DFT results

At the r²SCAN+rVV10 level, the lanthanum magnesium oxide La3MgO in Cmmm shows a mean atomic volume of 27.0 Å^3/atom.
According to DFT (r2SCAN), Ba2Sr5Ca5 intermetallic in C2/m has an elastic tensor component C46 of 0.1 GPa.
According to DFT (r2SCAN), Y11Mg9Co4 intermetallic in Cmmm has a net magnetic moment μ of 0.00 Bohr magnetons per atom.
At the r²SCAN+rVV10 shifted to the HSE06 gap level, NH4ZnBr3 in P1 shows an optical absorption edge at 1 μm⁻¹ (direct transitions only) of 4.88 eV, a computed absorption edge offset above E_g of 0.17 eV, an optical absorption edge at 10 μm⁻¹ (direct transitions only) of 5.60 eV, a 589 nm absorption coefficient due to k-conserving transitions of 0.00 per μm and an ideal solar cell efficiency η (thickness L = 0.5 μm, direct absorption) of 0.0 %.